Computed values

Compound & Symmetry & System & Theory & Remark & Result \\
\hline
InGaSSe & R3m, rhombohedral & 2D form, number of layers: 4 & HSE06@PBE & - & computed smallest direct gap 1.150 eV \\
SrMg$_2$Bi$_2$ & P$\bar{3}$m1, trigonal & Sn substituting for Bi, x_Sn = 16.7% & DFT-PBE & - & computed widest gap near the Fermi level 0.462 eV; computed gap between filled and empty levels 0.000 eV \\
In$_5$AlSb$_6$ & P1, triclinic & Zn substituting for In (site 1 of 5), 1 out of 10 & vdW-DF2 & doubtful: it includes the strain energy of another functional's geometry & substitution energy 0.44 eV \\
TiReFeCo & P4mm, tetragonal & - & PET-OMat-S (machine-learned potential) & - & volume 13.3 Å³/atom \\
Zr$_2$CSn MAX phase & - & - & DFT-PBEsol & - & density of states within about 0.4 eV of the Fermi level 0.386 states/eV per atom \\
LaZn$_3$Si$_2$ & P6/mmm, hexagonal & - & DFT-r2SCAN & - & lattice constant a 5.595 Å; lattice constant c 4.011 Å; density 5.975 g/cm³; mean distance to the nearest neighbour 2.684 Å; mean distance from Si to its 6 nearest neighbours 2.575 Å \\
VO$_2$(B) & C2/m, monoclinic & - & revPBE & - & density of states within about 0.4 eV of the Fermi level 0.393 states/eV per atom; spin polarisation near the Fermi level 97.56 %; largest spin moment on one atom 1.179 μB \\
rhombohedral B$_4$C & - & N substituting for C (2-fold site), 1 out of 12 & DFT-PBEsol & - & net spin moment of the cell 1 μB; largest spin moment on one atom 0.303 μB \\
Hf$_4$SnGeSi$_2$O$_{16}$ & P$\bar{4}$m2, tetragonal & - & SevenNet-l3i5 (machine-learned potential) & - & formation energy -2.81 eV/atom \\
Pb$_5$S$_2$Se$_2$Te & R$\bar{3}$m, rhombohedral & - & HSE03 & - & computed band gap 0.64 eV \\
(001) ε-Ti$_2$N surface & P4$_2$/mnm, tetragonal & 6.0 Å slab & DFT-PBE & doubtful: it includes the strain energy of another functional's geometry & surface energy 2.68 J/m2 \\
TaMoSe$_3$Te & P3m1, trigonal & N substituting for Se (site 1 of 3), 1 out of 12 & r2SCAN+rVV10 & - & density of states within about 0.4 eV of the Fermi level 0.342 states/eV per atom \\
GeSi$_2$O$_6$ & C2, monoclinic & In substituting for Si, 1 out of 8 & DFT-r2SCAN & - & net spin moment of the cell 1 μB; largest spin moment on one atom 0.169 μB \\
ZrTi3Si4 & Pm & - & DFT-r2SCAN & - & density of states within about 0.4 eV of the Fermi level 0.361 states/eV per atom \\
NbRu2Al & Fm-3m & (110) surface, 6.6 Å film & DFT-PBE & - & mean distance to the nearest neighbour 2.610 Å; distance between the film's outermost nuclei 4.607 Å; shortest distance between two atoms 2.571 Å \\
MnFeCo$_2$P$_2$ & Pmn2$_1$, orthorhombic & - & SevenNet-l3i5 (machine-learned potential) & - & shear modulus (Hill average) 59.68 GPa; Young's modulus (Hill average) 155.7 GPa; highest zone-centre vibration of the computed cell 422.9 cm⁻¹; energy of mixing from MnCoP and FeCoP in the Pnma structure 16.90 meV/atom; Poisson's ratio (Hill average) 0.304; longitudinal speed of sound in a polycrystal 5.399 km/s \\